Simulation summary

1. amorphous InGaZnO4 (cooled at 270 K/ps), In atom (neighbours O at 2.11, 2.15, 2.18, 2.34 and 2.39 Å; H at 1.91 Å; nearest metal Ga at 2.99 Å; 1.91 Å from the defect) at an O vacancy holding one H (charge 0; as H on metal; the missing O was bonded to 2 In and 2 Zn; nearest metals Zn at 1.9 Å, In at 2.0 Å, In at 2.5 Å, Zn at 2.8 Å and In at 3.5 Å): LAK on r2SCAN geometries (remark: not checked against measurements; a learned potential made the glass; the isotropic part lacks core polarization; this form is never the stable one in HSE06) ¹¹⁵In isotropic hyperfine coupling constant -12.5 MHz, smallest-magnitude eigenvalue of the In-115 hyperfine matrix -7.9 MHz, ¹¹⁵In A-tensor principal value (middle by absolute value) -14.6 MHz, A_max(¹¹⁵In) (hyperfine principal value of largest magnitude) -14.8 MHz
2. amorphous 2:3:1 indium-gallium-zinc oxide, In atom (neighbours O at 2.11, 2.11, 2.14, 2.17 and 2.19 Å; nearest metal Zn at 2.88 Å; 4.65 Å from the defect) at an O vacancy (charge +1; the missing O was bonded to 2 In and 1 Ga; nearest metals In at 2.3 Å, In at 2.4 Å, Ga at 2.9 Å, In at 3.0 Å and Zn at 3.4 Å): r²SCAN (remark: not checked against measurements; a learned potential made the glass; it may ionize in a larger cell; this method's Ga and In couplings were 30 to 70% too small in two measured radicals; the isotropic part lacks core polarization; this form is never the stable one in HSE06) ¹¹⁵In isotropic hyperfine coupling constant 265 MHz, smallest-magnitude eigenvalue of the In-115 hyperfine matrix 265 MHz, ¹¹⁵In A-tensor principal value (middle by absolute value) 265 MHz, A_max(¹¹⁵In) (hyperfine principal value of largest magnitude) 266 MHz
3. amorphous 1:2:1 indium-gallium-zinc oxide, In atom (neighbours O at 2.04, 2.11, 2.15, 2.15 and 2.17 Å; nearest metal Zn at 3.12 Å; 2.61 Å from the defect) at an O vacancy (charge +1; the missing O was bonded to 3 In and 1 Ga; nearest metals In at 2.4 Å, In at 2.4 Å, In at 2.6 Å, Ga at 2.9 Å and Zn at 3.1 Å): HSE06 on r2SCAN geometries (remark: not checked against measurements; a learned potential made the glass; it may ionize in a larger cell; this method's Ga and In couplings were 30 to 70% too small in two measured radicals; the isotropic part lacks core polarization; this form is never the stable one in HSE06) ¹¹⁵In isotropic hyperfine coupling constant 102 MHz, smallest-magnitude eigenvalue of the In-115 hyperfine matrix 100 MHz, ¹¹⁵In A-tensor principal value (middle by absolute value) 102 MHz, A_max(¹¹⁵In) (hyperfine principal value of largest magnitude) 103 MHz
4. amorphous 1:1:2 indium-gallium-zinc oxide, In atom (neighbours O at 2.06, 2.07, 2.10, 2.15 and 2.16 Å; nearest metal Zn at 3.00 Å; 4.77 Å from the defect) at an O vacancy (charge +1; the missing O was bonded to 1 In and 2 Ga; nearest metals Ga at 1.8 Å, In at 2.3 Å, Ga at 3.0 Å, Zn at 3.1 Å and Ga at 3.4 Å): r²SCAN (remark: not checked against measurements; a learned potential made the glass; it may ionize in a larger cell; this method's Ga and In couplings were 30 to 70% too small in two measured radicals; the isotropic part lacks core polarization; this form is never the stable one in HSE06) ¹¹⁵In isotropic hyperfine coupling constant 361 MHz, smallest-magnitude eigenvalue of the In-115 hyperfine matrix 354 MHz, ¹¹⁵In A-tensor principal value (middle by absolute value) 356 MHz, A_max(¹¹⁵In) (hyperfine principal value of largest magnitude) 374 MHz
5. amorphous 3:1:2 indium-gallium-zinc oxide, In atom (neighbours O at 2.11, 2.11, 2.14, 2.17 and 2.19 Å; H at 2.40 Å; nearest metal In at 3.16 Å; 2.4 Å from the defect) at interstitial H (charge 0; as H on metal; nearest metals In at 2.4 Å, Zn at 2.7 Å, Zn at 2.8 Å, Zn at 3.0 Å and In at 3.1 Å): HSE06 on r2SCAN geometries (remark: a learned potential made the glass; the structure isn't a minimum in HSE06; this method's Ga and In couplings were 30 to 70% too small in two measured radicals; the isotropic part lacks core polarization; this form is never the stable one in HSE06) ¹¹⁵In isotropic hyperfine coupling constant -188 MHz, smallest-magnitude eigenvalue of the In-115 hyperfine matrix -182 MHz, ¹¹⁵In A-tensor principal value (middle by absolute value) -189 MHz, A_max(¹¹⁵In) (hyperfine principal value of largest magnitude) -192 MHz
6. amorphous In-Ga oxide (In:Ga = 3:1), In atom (neighbours O at 2.09, 2.13, 2.19, 2.28, 2.36 and 2.38 Å; nearest metal In at 3.10 Å; 4.92 Å from the defect) at an O vacancy (charge +1; the missing O was bonded to 1 In and 2 Ga; nearest metals Ga at 1.7 Å, In at 2.1 Å, Ga at 2.1 Å, Ga at 3.2 Å and In at 3.2 Å): LAK on r2SCAN geometries (remark: not checked against measurements; a learned potential made the glass; the isotropic part lacks core polarization; this form is never the stable one in HSE06) ¹¹⁵In isotropic hyperfine coupling constant 80.0 MHz, smallest-magnitude eigenvalue of the In-115 hyperfine matrix 77.0 MHz, ¹¹⁵In A-tensor principal value (middle by absolute value) 78.0 MHz, A_max(¹¹⁵In) (hyperfine principal value of largest magnitude) 85.0 MHz
7. amorphous In-Ga-Zn oxide (In:Ga:Zn = 3:1:1), In atom (neighbours O at 2.04, 2.06, 2.12 and 2.21 Å; H at 1.89 Å; nearest metal Zn at 3.01 Å; 1.89 Å from the defect) at interstitial H (charge 0; as H on metal; nearest metals Zn at 1.7 Å, In at 1.9 Å, In at 3.4 Å, In at 3.5 Å and Zn at 3.6 Å): r²SCAN (remark: a learned potential made the glass; the structure isn't a minimum in HSE06; this method's Ga and In couplings were 30 to 70% too small in two measured radicals; the isotropic part lacks core polarization; this form is never the stable one in HSE06) ¹¹⁵In isotropic hyperfine coupling constant -49.0 MHz, smallest-magnitude eigenvalue of the In-115 hyperfine matrix -10.0 MHz, ¹¹⁵In A-tensor principal value (middle by absolute value) -63.0 MHz, A_max(¹¹⁵In) (hyperfine principal value of largest magnitude) -73.0 MHz
8. amorphous 3:2:1 indium-gallium-zinc oxide, In atom (neighbours O at 2.04, 2.05, 2.05 and 2.12 Å; nearest metal Ga at 3.28 Å; 2.5 Å from the defect) at an O vacancy (charge +1; the missing O was bonded to 3 In and 1 Ga; nearest metals In at 1.9 Å, In at 2.3 Å, In at 2.5 Å, Ga at 2.8 Å and In at 3.8 Å): LAK on r2SCAN geometries (remark: not checked against measurements; a learned potential made the glass; it may ionize in a larger cell; the isotropic part lacks core polarization; this form is never the stable one in HSE06) ¹¹⁵In isotropic hyperfine coupling constant 198 MHz, smallest-magnitude eigenvalue of the In-115 hyperfine matrix 191 MHz, ¹¹⁵In A-tensor principal value (middle by absolute value) 193 MHz, A_max(¹¹⁵In) (hyperfine principal value of largest magnitude) 210 MHz
9. amorphous 5:1:3 indium-gallium-zinc oxide, In atom (neighbours O at 2.15, 2.15, 2.23, 2.24 and 2.32 Å; nearest metal Ga at 2.98 Å; 2.12 Å from the defect) with the most spin in its sphere at an O vacancy (charge +1; the missing O was bonded to 2 In and 2 Zn; nearest metals Zn at 1.7 Å, In at 2.1 Å, In at 2.2 Å, Zn at 2.9 Å and Zn at 3.4 Å): r²SCAN (remark: not checked against measurements; a learned potential made the glass; the structure isn't a minimum in HSE06; it may ionize in a larger cell; this method's Ga and In couplings were 30 to 70% too small in two measured radicals; the isotropic part lacks core polarization; this form is never the stable one in HSE06) ¹¹⁵In isotropic hyperfine coupling constant 1452 MHz, smallest-magnitude eigenvalue of the In-115 hyperfine matrix 1406 MHz, ¹¹⁵In A-tensor principal value (middle by absolute value) 1412 MHz, A_max(¹¹⁵In) (hyperfine principal value of largest magnitude) 1538 MHz
10. non-crystalline In-Zn oxide of metal composition In:Zn = 2:1, In atom (neighbours O at 2.07, 2.08, 2.23, 2.25, 2.43 and 2.59 Å; nearest metal In at 3.29 Å; 5.42 Å from the defect) at an O vacancy (charge +1; the missing O was bonded to 3 In; nearest metals In at 1.8 Å, In at 2.3 Å, In at 3.4 Å, In at 3.6 Å and In at 3.7 Å): r²SCAN (remark: not checked against measurements; a learned potential made the glass; it may ionize in a larger cell; this method's Ga and In couplings were 30 to 70% too small in two measured radicals; the isotropic part lacks core polarization; this form is never the stable one in HSE06) ¹¹⁵In isotropic hyperfine coupling constant 108 MHz, smallest-magnitude eigenvalue of the In-115 hyperfine matrix 104 MHz, ¹¹⁵In A-tensor principal value (middle by absolute value) 105 MHz, A_max(¹¹⁵In) (hyperfine principal value of largest magnitude) 115 MHz
11. non-crystalline In-Ga oxide of metal composition In:Ga = 1:1, In atom (neighbours O at 2.04, 2.05, 2.10 and 2.28 Å; nearest metal Ga at 3.07 Å; 2.33 Å from the defect) at an O vacancy holding one H (charge 0; as H on metal; the missing O was bonded to 3 In and 1 Ga; nearest metals In at 1.6 Å, Ga at 2.2 Å, In at 2.3 Å, In at 3.3 Å and Ga at 3.6 Å): r²SCAN (remark: not checked against measurements; a learned potential made the glass; this method's Ga and In couplings were 30 to 70% too small in two measured radicals; the isotropic part lacks core polarization; this form is never the stable one in HSE06) ¹¹⁵In isotropic hyperfine coupling constant 738 MHz, smallest-magnitude eigenvalue of the In-115 hyperfine matrix 690 MHz, ¹¹⁵In A-tensor principal value (middle by absolute value) 694 MHz, A_max(¹¹⁵In) (hyperfine principal value of largest magnitude) 828 MHz
12. amorphous 4:2:3 indium-gallium-zinc oxide, In atom (neighbours O at 2.06, 2.17, 2.18 and 2.31 Å; nearest metal Zn at 3.01 Å; 2.12 Å from the defect) with the most spin in its sphere at an O vacancy (charge +1; the missing O was bonded to 3 In and 1 Zn; nearest metals Zn at 2.0 Å, In at 2.1 Å, In at 2.5 Å, In at 3.0 Å and Zn at 3.6 Å): LAK on r2SCAN geometries (remark: not checked against measurements; a learned potential made the glass; it may ionize in a larger cell; the isotropic part lacks core polarization; this form is never the stable one in HSE06) ¹¹⁵In isotropic hyperfine coupling constant 2436 MHz, smallest-magnitude eigenvalue of the In-115 hyperfine matrix 2384 MHz, ¹¹⁵In A-tensor principal value (middle by absolute value) 2388 MHz, A_max(¹¹⁵In) (hyperfine principal value of largest magnitude) 2538 MHz
13. amorphous 4:1:1 indium-gallium-zinc oxide, In atom (neighbours O at 2.15, 2.18, 2.19, 2.23, 2.23 and 2.32 Å; nearest metal Zn at 3.15 Å; 3.06 Å from the defect) at interstitial H (charge 0; as H on metal; nearest metals Zn at 2.0 Å, In at 2.2 Å, Zn at 2.6 Å, In at 2.8 Å and In at 3.1 Å): LAK on r2SCAN geometries (remark: a learned potential made the glass; the structure isn't a minimum in HSE06; the isotropic part lacks core polarization; this form is never the stable one in HSE06) ¹¹⁵In isotropic hyperfine coupling constant -28.3 MHz, smallest-magnitude eigenvalue of the In-115 hyperfine matrix -27.1 MHz, ¹¹⁵In A-tensor principal value (middle by absolute value) -28.5 MHz, A_max(¹¹⁵In) (hyperfine principal value of largest magnitude) -29.2 MHz
14. amorphous 2:1:3 indium-gallium-zinc oxide, In atom (neighbours O at 2.09, 2.20, 2.21, 2.21, 2.25 and 2.27 Å; nearest metal Zn at 3.03 Å; 3.64 Å from the defect) at an O vacancy (charge +1; the missing O was bonded to 2 In and 2 Zn; nearest metals Zn at 2.0 Å, In at 2.0 Å, In at 2.4 Å, Zn at 2.8 Å and In at 3.4 Å): r²SCAN (remark: not checked against measurements; a learned potential made the glass; it may ionize in a larger cell; this method's Ga and In couplings were 30 to 70% too small in two measured radicals; the isotropic part lacks core polarization; this form is never the stable one in HSE06) ¹¹⁵In isotropic hyperfine coupling constant 117 MHz, smallest-magnitude eigenvalue of the In-115 hyperfine matrix 116 MHz, ¹¹⁵In A-tensor principal value (middle by absolute value) 117 MHz, A_max(¹¹⁵In) (hyperfine principal value of largest magnitude) 118 MHz
15. non-crystalline In-Zn oxide of metal composition In:Zn = 1:2, In atom (neighbours O at 2.05, 2.05, 2.14, 2.19 and 2.35 Å; nearest metal Zn at 2.84 Å; 4.97 Å from the defect) at an O vacancy holding one H (charge 0; as H on metal; the missing O was bonded to 1 In and 3 Zn; nearest metals In at 1.9 Å, Zn at 1.9 Å, In at 2.4 Å, In at 2.6 Å and Zn at 3.2 Å): r²SCAN (remark: not checked against measurements; a learned potential made the glass; it may ionize in a larger cell; this method's Ga and In couplings were 30 to 70% too small in two measured radicals; the isotropic part lacks core polarization; this form is never the stable one in HSE06) ¹¹⁵In isotropic hyperfine coupling constant 38.7 MHz, smallest-magnitude eigenvalue of the In-115 hyperfine matrix 37.0 MHz, ¹¹⁵In A-tensor principal value (middle by absolute value) 37.3 MHz, A_max(¹¹⁵In) (hyperfine principal value of largest magnitude) 41.7 MHz
16. amorphous 1:3:2 indium-gallium-zinc oxide, In atom (neighbours O at 2.06, 2.08, 2.12, 2.14 and 2.32 Å; nearest metal In at 3.24 Å; 4.77 Å from the defect) at an O vacancy (charge +1; the missing O was bonded to 2 Ga and 1 Zn; nearest metals Ga at 1.7 Å, Ga at 1.7 Å, Zn at 2.6 Å, Ga at 3.3 Å and Zn at 3.5 Å): LAK on r2SCAN geometries (remark: not checked against measurements; a learned potential made the glass; the isotropic part lacks core polarization; this form is never the stable one in HSE06) ¹¹⁵In isotropic hyperfine coupling constant 63.6 MHz, smallest-magnitude eigenvalue of the In-115 hyperfine matrix 60.3 MHz, ¹¹⁵In A-tensor principal value (middle by absolute value) 60.5 MHz, A_max(¹¹⁵In) (hyperfine principal value of largest magnitude) 69.9 MHz
17. amorphous 5:1:6 indium-gallium-zinc oxide, In atom (neighbours O at 2.13, 2.15, 2.15, 2.22, 2.24 and 2.26 Å; nearest metal Zn at 2.97 Å; 4.42 Å from the defect) at interstitial H (charge 0; as H on metal; nearest metals Zn at 1.7 Å, In at 2.3 Å, In at 2.5 Å, In at 3.1 Å and Zn at 3.2 Å): r²SCAN (remark: a learned potential made the glass; the structure isn't a minimum in HSE06; this method's Ga and In couplings were 30 to 70% too small in two measured radicals; the isotropic part lacks core polarization; this form is never the stable one in HSE06) ¹¹⁵In isotropic hyperfine coupling constant -33.3 MHz, smallest-magnitude eigenvalue of the In-115 hyperfine matrix -31.1 MHz, ¹¹⁵In A-tensor principal value (middle by absolute value) -33.9 MHz, A_max(¹¹⁵In) (hyperfine principal value of largest magnitude) -35.0 MHz